Q: What does r2SCAN meta-GGA give for AgCa (Cmcm)?
A: The G-modulus is 15 GPa and the Young's modulus is 40 GPa.

Task: estimate the r2SCAN+U result for Fe4K2O7 (P-31m).
Answer: G-modulus 59 GPa and Young's modulus 153 GPa

Q: What does r2SCAN meta-GGA give for ZnHg3S4 (P-43m)?
A: The G-modulus is 18 GPa and the Young's modulus is 50 GPa.

Task: estimate the r2SCAN meta-GGA result for ZnMnSb (P2_1/m).
Answer: G-modulus 37 GPa and Young's modulus 92 GPa

Task: estimate the r2SCAN+U result for VMg4O5 (I4/mmm).
Answer: G-modulus 129 GPa and Young's modulus 310 GPa

Q: What does r2SCAN meta-GGA give for SnGaFe (Fddd)?
A: The G-modulus is 42 GPa and the Young's modulus is 106 GPa.

Task: estimate the r2SCAN+rVV10 result for Sc5SbSe4 (R-3m).
Answer: G-modulus 50 GPa and Young's modulus 126 GPa

Q: What does r2SCAN meta-GGA give for TaMgLaSrO6 (Pc)?
A: The G-modulus is 83 GPa and the Young's modulus is 210 GPa.